DFT (r2SCAN) gives CsF₆MoPd [Imma] a magnetic moment of 0.11 Bohr magnetons per atom.
an optimally tuned hybrid (PBE-based) predicts that BaCuScSe₃ [P2₁/m] has a tuned percentage of short-range HF exchange of 33.7 % and a spread of the Wannier function used for tuning of 2.49 Å².